formula  system  method  remark  mean energy of reaction for building up this coverage from zero [eV]
Ge(111), with one H on each top Ge atom, after adsorbing 21.7 O per nm²  reaction O(g) → O(surface), 1.25 nm² cell  r2SCAN+rVV10  this method missed its lab check on metals; a rebuilt layer, which a real surface needn't reach  -5.48